| crystal | functional | shortest Si-Ta distance [Å] | shortest Ta-Ta distance [Å] |
|---|---|---|---|
| Ti3P-type Ta<sub>3</sub>Si | rev-vdW-DF2 | 2.571 | 2.680 |